Simulation summary

formula; space group; theory; result
Sr3GdAl8O16; #4; r²SCAN; "shear modulus 45 GPa; Young's modulus 117 GPa"
Nb5Si2; #15; r²SCAN; formation energy -0.38 eV/atom
MgSe; #93; r²SCAN; volume 28.2 Å³/atom
PrYCr4Si4; #123; r²SCAN; volume 17.6 Å³/atom
Sc2Ti2N3; C2/m; r²SCAN; "density 4.50 g/cm³; energy above competing phases 41 meV/atom; cohesive energy 6.37 eV/atom; states at Fermi level 0.38 per eV per atom"
BiGaO3; #6; optB86b-vdW; computed band gap 2.11 eV
CuNi9O10; P-1; r²SCAN+U+rVV10; formation energy -1.17 eV/atom
TiO2(CO2); #5; r²SCAN+rVV10; volume 12.9 Å³/atom